Q: What does rev-vdW-DF2 give for Ag in place of one Ir atom 1.8 Å below the Ir(100) surface (remark: this method missed its lab check on pure metals; the real surface reconstructs, unlike this one)?
A: The substitution energy of Ag for Ir relative to bulk Ag and bulk Ir is 1.70 eV and the segregation energy relative to the equivalent site 3.8 Å below the surface (negative if this site is favored) is 0.32 eV.